Computed values

GaN (P63mc) with Al on 2.78% of the Ga sites (1.2×10²¹ cm⁻³), periodic array of neutral dopants, at the undoped r2SCAN lattice, no spin-orbit coupling
functional: LAK on r2SCAN geometries
remark: not checked against measurements
shift of the valence band edge on doping (aligned at the host's cores): -0.020 eV
spectral weight kept by the valence band edge: 99 %
share of the valence band edge on Al: 0.2 %
shift of the conduction band edge on doping (aligned at the host's cores): 0.026 eV
spectral weight kept by the conduction band edge: 100 %
share of the conduction band edge on Al: 0.5 %

anatase TiO2 (I41/amd) with W/(W+Ti) = 6.25% (1.8×10²¹ cm⁻³), neutral dopants arranged periodically, fixed undoped r2SCAN cell, without spin-orbit interaction
functional: TASK on r2SCAN geometries
remark: not checked against measurements
shift of the valence band edge on doping (aligned at the host's cores): -0.169 eV
spectral weight kept by the valence band edge: 98 %
share of the valence band edge on W: 0.2 %
spin splitting of the valence band edge (minority minus majority): -0.005 eV
shift of the conduction band edge on doping (aligned at the host's cores): -0.145 eV
spectral weight kept by the conduction band edge: 51 %

rutile GeO2 (P42/mnm) with Mo/(Mo+Ge) = 4.17% (1.5×10²¹ cm⁻³), neutral dopants arranged periodically, fixed undoped r2SCAN cell, without spin-orbit interaction
functional: HSE06 on r2SCAN geometries
remark: not checked against measurements
shift of the valence band edge on doping (aligned at the host's cores): -0.014 eV
spectral weight kept by the valence band edge: 99 %
share of the valence band edge on Mo: 0.1 %
spin splitting of the valence band edge (minority minus majority): 0.013 eV
shift of the conduction band edge on doping (aligned at the host's cores): 0.195 eV
spectral weight kept by the conduction band edge: 94 %

BP (F-43m) with 3.12% of the B atoms replaced by Be (1.3×10²¹ cm⁻³), neutral dopants arranged periodically, fixed undoped r2SCAN cell, without spin-orbit interaction
functional: LAK on r2SCAN geometries
remark: not checked against measurements
shift of the valence band edge on doping (aligned at the host's cores): 0.171 eV
spectral weight kept by the valence band edge: 94 %
share of the valence band edge on Be: 3.1 %
shift of the conduction band edge on doping (aligned at the host's cores): 0.094 eV
spectral weight kept by the conduction band edge: 98 %
share of the conduction band edge on Be: 0.7 %

Tl-doped InGaZnO4 (R3m, 25% of Zn sites substituted, 3.1×10²¹ cm⁻³), layered Ga/Zn ordering, periodically repeated neutral impurities, r2SCAN lattice of the pure host crystal, spin-orbit coupling not included
functional: LAK on r2SCAN geometries
remark: not checked against measurements; its carriers are neither clearly free nor bound
shift of the valence band edge on doping (aligned at the host's cores): -0.270 eV
spectral weight kept by the valence band edge: 87 %
share of the valence band edge on Tl: 2.1 %